First-principles data

bulk diffusion of Al in Ir; PBEsol (remark: the same calculation in r2SCAN missed its lab check); excess energy of Al on a substitutional site over the most favorable Al configuration there: 0.00 eV; energy difference between the substitutional Al–vacancy pair on Ir sites and the most stable state of Al there: 1.85 eV
intergranular diffusion of Al along the Σ9 (221)[1-10] symmetric tilt boundary in fcc Cu; PBEsol (remark: the same calculation in r2SCAN missed its lab check); excess energy of Al on a substitutional site over the most favorable Al configuration there: 0.00 eV; energy difference between the substitutional Al–vacancy pair on Cu sites and the most stable state of Al there: 0.46 eV; ΔE of the Al interstitial or interstitialcy vs. the most stable Al configuration there: 0.98 eV
Al diffusion along the Σ19 (116)[1-10] symmetric tilt grain boundary in bcc Mo; PBEsol (remark: the same calculation in r2SCAN missed its lab check); excess energy of Al on a substitutional site over the most favorable Al configuration there: 0.00 eV; energy difference between the substitutional Al–vacancy pair on Mo sites and the most stable state of Al there: 0.78 eV; ΔE of the Al interstitial or interstitialcy vs. the most stable Al configuration there: 0.23 eV